We ran PBEsol on La,Ce-codoped polar orthorhombic (Pca2_1) HfO2 with La on 6.25% and Ce on 3.12% of the cation sites and compensating vacancies on 1.56% of the O sites (no applied stress, one SQS realization with cell contents Hf29La2CeO63) (remark: not checked against measurements) and found that its lattice constant a is 5.262 Å, its lattice constant b is 5.056 Å and its lattice constant c is 5.110 Å.
When B3-type AlN with cation-site occupancies of 8.33% Zn and 4.17% V (no applied stress, one SQS realization with cell contents Al42Zn4V2N48) is calculated with r2SCAN+rVV10 (remark: not checked against measurements), the lattice constant a is 4.388 Å.
We ran PBEsol on anatase TiO2:P,N (2 P replacing Ti, 2 N replacing O, 8-formula-unit cell) (lowest in energy of the arrangements tried, cell shape and volume relaxed, space group P21, parent anatase cell axes with a ≤ b) (remark: not checked against measurements) and found that its lattice constant a is 3.724 Å, its lattice constant b is 3.724 Å, its lattice constant c is 9.942 Å, its volume per formula unit is 34.23 Å³ and its largest deviation of a cell angle from 90° is 4.6 degrees.
We ran LDA on polar orthorhombic (Pca21) Hf0.5Zr0.5O2 with Nb on 6.25% of the cation sites and N on 3.12% of the anion sites (stress-free, one quasi-random Hf15Zr15Nb2O62N2 cell) (remark: not checked against measurements) and found that its lattice constant a is 5.195 Å, its lattice constant b is 4.986 Å and its lattice constant c is 5.012 Å.